Computed values

rhombohedral Al1 Ga4 N1 P4 (R3m) | GFN1-xTB (tight binding) | mean atomic volume 20.5 Å³/atom